formula, symmetry, case, functional, surface energy per unit area [J m-2]
(10-11) CrN surface, #187, -, DFT-r2SCAN, 1.74
V4MnFe3, P-4m2, (211) surface, DFT-r2SCAN, 2.40